crystal; symmetry; functional; remark; ω_max(Γ) [1/cm]
orthorhombic Ga1 Mn1 N1 O1; Pca2_1, no. 29; MACE-MPA-0 (machine-learned potential); "not the ground state; without LO-TO splitting"; 630